Computed values

formula, symmetry, method, remark, result
magnesium lead selenide Mg2PbSe4, I-42m, DFT-LDA, -, lowest optical phonon at the zone centre (negative if imaginary) 60.89 cm⁻¹
Ca2Zn2SiAl, P-6m2, PET-OMAD-S (machine-learned potential), without LO-TO splitting, highest zone-center phonon frequency 304 cm-1